First-principles data

LiLuO2 (space group I41/amd), (110)-plane biaxial strain: +1.5% by AM05 -> harmonic mean of the directional hole effective masses 0.928 m_e, E_strained − E_unstrained 3.514 meV/atom, direction-averaged in-plane stress σ_ip (positive for tension) 3.093 GPa
Ca8Te3SeH8 (space group C2/m) by DFT-r2SCAN (remark: doubtful) -> harmonic mean of the directional hole effective masses 0.551 m_e
C16H11BrO (space group P1) by DFT (LDA) -> harmonic mean of the directional hole effective masses 2.828 m_e
CsRbLa2O4 (space group P-6m2), uniaxial strain ε = -1% along [1-100] by DFT-PBEsol -> harmonic mean of the directional hole effective masses 1.520 m_e, median ħω of optical transitions 8.287 eV, E_strained − E_unstrained 0.862 meV/atom, uniaxial stress (tension positive) -1.279 GPa